Computed values

Formula	Symmetry	observed	Theory	Remark	E_f [eV/atom]
Ba2SrCl6	P-62m	-	PBEsol	-	-2.62
Zr3Pt2LiZn3	P-62m	-	PBEsol	-	-0.61
Ta2V2WFe	P4mm	-	r2SCAN+rVV10	doubtful	-0.04
NbRu2Pt	P4/mmm	-	HSE06	doubtful: it includes the strain energy of another functional's geometry	-0.54
TaPt6Si4	P-6m2	-	r2SCAN	-	-0.56
Mg2SeTe	P4/mmm	-	PET-MAD-S 1.6 (machine-learned potential)	-	-1.18
MgLaPd2Ga	I-4m2	-	PBEsol	-	-0.70
Bi2P2Te4IBr3	Cm	-	r2SCAN+D3(BJ)	-	-0.35
InSbS2Se	P2_1/m	-	optB88-vdW	-	-0.41
MgHg4SeTe4	Imm2	-	LDA	doubtful: it includes the strain energy of another functional's geometry	-0.28
Pb2SiGe3	Imm2	-	PBEsol	-	0.25
Ba4In3Ga3Si2	Imm2	-	vdW-DF2	-	-0.41
MgSc2Ni	P4/mmm	-	HSE06	-	-0.30
Zr2Ti2GeSi	P4mm	-	rVV10	-	-0.68
Ga2Te2S3	C2/m	-	HSE06+D3(BJ)	-	-0.43
CuNiSb2	P-3m1	-	PBEsol	-	-0.17
RbLiZn3O4	Cm	-	r2SCAN	-	-1.67
Sc6Se3TeO2	C2/m	-	PBEsol	-	-1.81
Mg6SnS8	Fm-3m	-	r2SCAN	-	-1.46
ZrC	P6/mmm	ZrC (Fm-3m): formation enthalpy = -48.5 kcal/mol (298 K)	LDA	-	-0.18
Au5Sn2	P4/mmm	-	PBEsol	-	-0.04
Sc2MgO4	R3m	-	SCAN	doubtful: it includes the strain energy of another functional's geometry	-3.57
Ti4ZrS5Se5	P3m1	-	r2SCAN+rVV10	-	-1.49
InHgBi2As2	Pm	-	HSE06	-	0.06
ReTe2	P6_3/mmc	-	LDA	-	0.19
ZnCd3Te4	P3m1	-	r2SCAN+D3(BJ)-ATM	-	-0.52
HfTi2Ga	Pmmm	-	GAM	-	-0.26
Sr2Cd2In6O12Te	Fmm2	-	r2SCAN	-	-1.70
WRuN	C2/m	-	r2SCAN	-	0.04
SnPb2O6	C2/m	-	WC	-	-1.05
Cu2Ga2Te3S	C2	-	PBEsol	-	-0.31
SiSb2Te4	R-3m	-	r2SCAN+rVV10	-	-0.02